According to r2SCAN, diffusion of the pair of substitutional Sn and a vacancy on Al sites along the Σ5 (310)[001] symmetric tilt grain boundary in θ-CuAl2 (remark: not checked against measurements) has a ΔE_m ([001]) of 1.29 eV, a ΔE_m ([1-30]) of 1.93 eV, a minimum migration barrier over directions, relative to the bulk value of 0.49 eV and a migration barrier in the easiest direction minus the bulk's, plus the segregation energy of -0.59 eV.
At the RPBE on r2SCAN geometries level, Y diffusing by the vacancy mechanism in tungsten monocarbide (#187) (replacing tungsten, with a tungsten-site vacancy as its partner) (remark: not checked against measurements; activation energies built on it missed their lab check) shows an activation energy for migration within the (001) plane of 4.21 eV, an upper bound on the barrier to 3D long-range migration, E_m of 4.25 eV and a highest transition-state energy among the impurity hops, referenced to the ground-state impurity–vacancy complex of 1.32 eV.
According to PBEsol on r2SCAN geometries, Ga diffusing by the vacancy mechanism in tantalum disilicide (#180) (replacing silicon, with a silicon-site vacancy as its partner) (remark: not checked against measurements; activation energies built on it missed their lab check) has an activation energy for migration within the (001) plane of 0.75 eV, an upper bound on the barrier to 3D long-range migration, E_m of 0.91 eV and a highest transition-state energy among the impurity hops, referenced to the ground-state impurity–vacancy complex of 0.58 eV.
At the r2SCAN level, Sb diffusing by the vacancy mechanism in tantalum(IV) carbide (#225) (replacing carbon, with a carbon-site vacancy as its partner) (remark: not checked against measurements; activation energies built on it missed their lab check) shows a migration barrier in all three dimensions of 3.95 eV and a highest transition-state energy among the impurity hops, referenced to the ground-state impurity–vacancy complex of 3.73 eV.
According to optB86b-vdW on r2SCAN geometries, Os diffusing by the vacancy mechanism in hafnium(IV) carbide (#225) (replacing hafnium, with a hafnium-site vacancy as its partner) (remark: not checked against measurements; a lower path may be missing; activation energies built on it missed their lab check) has a migration barrier in all three dimensions of 5.19 eV and a highest transition-state energy among the impurity hops, referenced to the ground-state impurity–vacancy complex of 5.12 eV.
According to PBEsol on r2SCAN geometries, W diffusing by the vacancy mechanism in gold dialuminide (#225) (replacing aluminum, with an aluminum-site vacancy as its partner) (remark: not checked against measurements; activation energies built on it missed their lab check) has a migration barrier in all three dimensions of 2.20 eV and a highest transition-state energy among the impurity hops, referenced to the ground-state impurity–vacancy complex of 2.20 eV.
According to HSE06, Co migration by the interstitial mechanism in HfSiO4 (I41/amd) (path: the lowest for long-range travel along one line, charge 0) (remark: not checked against measurements) has a diffusion barrier of 0.52 eV.
At the r2SCAN level, Sc-vacancy-assisted migration of Sc-site La in cubic scandium(III) oxide (#206) (path: the lowest for long-range travel, charge -3) (remark: not checked against measurements) shows a diffusion barrier of 2.74 eV.
At the optB86b-vdW on r2SCAN geometries level, Be_{i} migration in ditantalum carbide (#164) (remark: not checked against measurements) shows an activation energy for migration within the (001) plane of 3.20 eV, an upper bound on the barrier to 3D long-range migration, E_m of 4.30 eV and a transition-state solution energy of Be, highest saddle, vs. elemental bulk Be of 4.90 eV.
According to RPBE, Ni-vacancy-assisted migration of Ni-site Pd in nickel (#225) (path: the lowest for long-range travel) has a diffusion barrier of 1.02 eV.
At the r2SCAN level, diffusion of the pair of substitutional Al and a vacancy on Ti sites along the Σ11 (113)[1-10] symmetric tilt grain boundary in rock-salt TiN (remark: not checked against measurements; not relaxed in its magnetic state) shows a ΔE_m ([1-10]) of 2.46 eV, a minimum migration barrier over directions, relative to the bulk value of -1.35 eV and a migration barrier in the easiest direction minus the bulk's, plus the segregation energy of -2.21 eV.
According to PBEsol on r2SCAN geometries, Pt migration by the vacancy mechanism in W2C (P-31m) (on W's site, paired with a vacancy of W) (remark: not checked against measurements; activation energies built on it missed their lab check) has a migration barrier in all three dimensions of 2.96 eV.
According to PBEsol on r2SCAN geometries, Os diffusing by the vacancy mechanism in zirconium boride (#191) (replacing zirconium, with a zirconium-site vacancy as its partner) (remark: not checked against measurements; activation energies built on it missed their lab check) has an activation energy for migration within the (001) plane of 5.45 eV, an upper bound on the barrier to 3D long-range migration, E_m of 8.00 eV and a highest transition-state energy among the impurity hops, referenced to the ground-state impurity–vacancy complex of 4.84 eV.
At the DD-PBE0 level, diffusion of the O vacancy along the Σ5 (310)[001] symmetric tilt grain boundary in rock-salt MgO (Q = +2) (remark: the same calculation in r2SCAN missed its lab check; no finite-size charge correction) shows a ΔE_m ([001]) of 1.58 eV, a ΔE_m ([1-30]) of 2.21 eV and a minimum migration barrier over directions, relative to the bulk value of -0.64 eV.
At the r2SCAN level, Sn diffusing by the vacancy mechanism in ruthenium monosilicide (#221) (replacing silicon, with a silicon-site vacancy as its partner) (remark: not checked against measurements; activation energies built on it missed their lab check) shows a migration barrier in all three dimensions of 2.71 eV and a highest transition-state energy among the impurity hops, referenced to the ground-state impurity–vacancy complex of 2.71 eV.
At the RPBE on r2SCAN geometries level, La diffusing by the vacancy mechanism in nickel monoaluminide (#221) (replacing nickel, with a nickel-site vacancy as its partner) (remark: not checked against measurements; activation energies built on it missed their lab check) shows a migration barrier in all three dimensions of 2.32 eV and a highest transition-state energy among the impurity hops, referenced to the ground-state impurity–vacancy complex of 2.32 eV.